First-principles data

According to PBEsol on HSE06 geometries, the scandium-gallium pair (Sc_Hf–Ga_Hf) in ordered Hf₀.₅Zr₀.₅O₂ [No. 7] (polar orthorhombic phase, Hf and Zr in alternate (001) planes, charge -1, spin 1/2, about C1 symmetry, nucleus: Zr with 7 O at 2.02 to 2.34 Å, 2.34 Å from the atom with the most spin) (remark: this charge is never the stable one) has a CQ(⁹¹Zr) of -40.3 MHz and a spin-up minus spin-down electron count in the atom's Voronoi cell of -0.006 electrons.

At the hybrid DFT (HSE06) level, the magnesium-fluorine pair (Mg_Zr–F_O) in m-ZrO₂ (charge 0, spin 1/2, on the O site with 3 Zr at a mean 2.09 Å, about C1 symmetry, nucleus: Zr with 7 O at 2.05 to 2.25 Å, 2.25 Å from the atom with the most spin) (remark: this charge is never the stable one) shows a CQ(⁹¹Zr) of -28.5 MHz, an EFG asymmetry (Vxx − Vyy)/Vzz of 0.37, a spin-up minus spin-down electron count in the atom's Voronoi cell of -0.013 electrons, a spin-up minus spin-down s occupation in the atom's PAW sphere of -0.003 electrons, a spin-up minus spin-down p occupation in the atom's PAW sphere of -0.001 electrons and a d-projected spin magnetization within the atom's PAW sphere of -0.010 electrons.